DFT results

Os on In's site in bixbyite In2O3 (space group Ia-3) (charge +3, spin 1, on the In site with 6 O at a mean 2.19 Å, about C2 symmetry, nucleus: In with 6 O at 2.13 to 2.41 Å, 3.43 Å from the atom with the most spin, mean of 2 alike) was studied in PBEsol on HSE06 geometries (remark: the isotropic part lacks core polarization), where its ¹¹⁵In isotropic hyperfine constant equals 83.8 MHz and its anisotropic ¹¹⁵In hyperfine interaction constant b (A∥ = a + 2b) equals 2.18 MHz.